DFT results

According to BEEF-vdW, Co4Ir3 in Imm2, orthorhombic (remark: not the ground state) has a DOS near EF (about ±0.2 eV) of 1.351 states/eV per atom, a spin polarization P close to the Fermi level of -21.12 % and a highest spin magnetic moment among all atomic sites of 1.710 μ_B.
At the r2SCAN level, RhCo2Nb3 in Cm, monoclinic (at 3 GPa) shows a DOS near EF (about ±0.4 eV) of 0.998 states/eV per atom.
According to LDA, SnCuRuSc in F-43m, cubic (on the lattice of ScCoCuSn) has a DOS near EF (about ±0.2 eV) of 0.656 states/eV per atom and a Fermi-surface average of vF of 4.313 10⁵ m/s.
According to PBEsol, Y3GeS2 in C2/c, monoclinic has a computed E_gap of 0.00 eV.
At the PBEsol level, Ga4InAuSe8 in P-42m, tetragonal shows a Hill shear modulus of 18.86 GPa, a VRH Young's modulus of 48.94 GPa, an elastic constant C11 of 63.32 GPa, an elastic constant C12 of 44.43 GPa, an elastic constant C13 of 27.15 GPa and an elastic constant C33 of 49.03 GPa.
According to HSEsol, Rh2Al2WNb in Imm2, orthorhombic (on the lattice of NbWRu2Rh2) has a DOS near EF (about ±0.2 eV) of 0.652 states/eV per atom.
According to BEEF-vdW, Ag7Zn in Fm-3m, cubic has a bulk modulus of 76 GPa.
According to SevenNet-0 (machine-learned potential), CsIrF6 in R-3m has an atomic volume of 19.5 A^3/atom.
According to PET-OMat-S (machine-learned potential), Pt2La3Ge2 in Immm, orthorhombic has a bulk modulus of 70 GPa.
At the B1WC level, TlH2N in P21/m shows a computed E_gap of 1.47 eV.
According to HSE06, Ge4SiC3 in R3m, rhombohedral has a DOS near EF (about ±0.2 eV) of 0.167 states/eV per atom.
At the SevenNet-l3i5 (machine-learned potential) level, In2BPAs2 in Imm2 shows an elastic-constant Debye temperature TD of 228.9 K.
At the LAK level, CaNi2AlSi in I-4m2 (on the lattice of CaNi2AlGa) shows a computed E_gap of 0.00 eV.
According to HSE06, ordered Hf0.5Ti0.5CoGe2 in P4mm, tetragonal has a DOS near EF (about ±0.2 eV) of 0.294 states/eV per atom, a Hill shear modulus of 92.51 GPa, a VRH Young's modulus of 228.6 GPa, an elastic constant C11 of 256.7 GPa, an elastic constant C12 of 106.5 GPa and an elastic constant C13 of 89.36 GPa.
At the rVV10 level, Nb2MnS4Se2 in P3m1, trigonal (spins alternating (10-10) planes) shows a density ρ of 4.699 g/cm3 and an average nearest-neighbor distance of 2.492 Å.
According to PET-OMat-S (machine-learned potential), Sn3CoAu3 in R-3, rhombohedral (remark: without LO-TO splitting) has a highest optical phonon frequency at Γ of 183 cm⁻¹.
At the r2SCAN+rVV10 level, InBa2P2 in Cmc21, orthorhombic (+1.5% biaxial strain in the (001) plane) (remark: doubtful) shows a DOS near EF (about ±0.2 eV) of 0.294 states/eV per atom.
According to HSE06, Al2AuCuSe4 in I-4, tetragonal (at 2 GPa) has a computed minimum direct band gap of 1.891 eV and a hole effective mass mh* harmonically averaged over directions of 0.496 mₑ.
At the HSE06+BSE level, Mg3MoN4 in Pmn21 (+0.75% biaxial strain in the (010) plane) shows an exciton binding energy (lowest direct state) of 0.865 eV, a lowest dipole-allowed exciton energy of 3.811 eV and a BSE refractive index at 589 nm of 2.426.
According to HSE06, beta-CuCNS in P63mc, hexagonal (+1.12% shear strain between [0001] and [11-20]) has an electron band mass of 0.79 mₑ.
According to LDA, C2H6N10S2 in P-1, triclinic (at 6 GPa) has a computed E_gap of 1.70 eV.
At the r2SCAN level, Heusler InPd2Mn (+3% biaxial strain in the (001) plane) shows an atomic volume of 16.3 A^3/atom.
At the PBEsol level, Ni2Pd2PtFe3 in Amm2, orthorhombic (+1% biaxial strain in the (010) plane, other dimensions held) shows a magnetic moment of 1.36 Bohr magnetons per atom.
At the PET-OMat-S (machine-learned potential) level, GaMn3Hf2 in R-3m, rhombohedral shows an atomic volume of 14.6 A^3/atom.